At the MEAM (force field) level, 2H-SiC [P63mc] (initial structure: wurtzite) shows a total energy with respect to the R3m structure of 3.08 meV atom⁻¹.